Calculated properties

[r2SCAN] CdGeBr2Cl4, sheet (remark: doubtful: it includes the strain energy of another functional's geometry): mixing energy relative to isostructural CdGeBr6 and CdGeCl6 sheets = 2.166 meV/atom